Computed values

Q: What does PBE give for TiCu4S4 [Cmc2_1, orthorhombic]?
A: The computed band gap is 0.83 eV.

Q: What does r2SCAN give for FeCoN2 [I-42d, tetragonal]?
A: The maximum atomic magnetic moment μ_max is 2.67 Bohr magnetons, the magnetisation μ_0M is 0.00 T and the magnitude of the spin polarisation of the Fermi-level density of states is 0.0 %.

Task: estimate the r2SCAN result for Sr4FeScO8 [P4/mmm].
Answer: formation energy per atom -2.77 eV per atom

Q: What does r2SCAN give for Ce2SbN [R-3m, rhombohedral]?
A: The cell volume per atom is 23.6 Å³ per atom.